Crystal; Space group; Case; Method; Remark; E − E_rocksalt [meV/atom]
B1 AgCl; -; initial space group P21/m; r²SCAN; doubtful: it includes the strain energy of another functional's geometry; 0.16
wurtzite CuCl; P63mc, no. 186; -; GFN1-xTB (tight binding); -; -45.43
PbSe; P63/mmc, no. 194; -; PET-OMat-S (machine-learned potential); doubtful: it includes the strain energy of another functional's geometry; 70.27
wurtzite CdSe; -; -; LDA (VWN); doubtful: it includes the strain energy of another functional's geometry; -77.31
VSe; Fm-3m, no. 225; initial space group R-3m; PW91; "not the ground state; doubtful: it includes the strain energy of another functional's geometry"; -0.97
h-ScN; P63/mmc, no. 194; input structure: wurtzite (B4); LDA; doubtful: it includes the strain energy of another functional's geometry; 160.0
zincblende MgO; -; -; SCAN; -; 151.6
WC-type NbN; -; -; LDA; doubtful: it includes the strain energy of another functional's geometry; -165.0
CsCl-type CsBr; -; -; PBE+D4+SOC; doubtful: it includes the strain energy of another functional's geometry; 10.96
GeTe; F-43m, no. 216; -; HSE06; doubtful: it includes the strain energy of another functional's geometry; 250.8
LiCl; P63/mmc, no. 194; -; SCAN; -; 115.7
B4 MgSe; -; -; GGA-PBEsol; -; 43.83
ErAs; F-43m; -; SevenNet-0 (machine-learned potential); -; 458.6
ZrC; P63/mmc; -; WC; doubtful: it includes the strain energy of another functional's geometry; 162.6
GeS; F-43m, no. 216; -; LDA; -; 394.2
YN; P-6m2; -; GGA-PBEsol; doubtful: it includes the strain energy of another functional's geometry; 474.1
CsCl-type BaS; -; -; vdW-DF-cx; -; 137.0
KBr; P63/mmc, no. 194; -; WC; doubtful: it includes the strain energy of another functional's geometry; 52.05
TiN; F-43m; -; MEAM (force field); -; 1752
B2 KCl; -; -; PET-OMAD-S (machine-learned potential); -; 53.40
GeSb; P4/mmm, no. 123; -; PW91; doubtful: it includes the strain energy of another functional's geometry; 77.08
LaAs; P63/mmc, no. 194; input structure: wurtzite (B4); LAK; -; 190.7
TiC; P63/mmc, no. 194; -; MACE-MPA-0 (machine-learned potential); -; 249.0
α-GeSe; -; -; SCAN; doubtful: it includes the strain energy of another functional's geometry; -1.04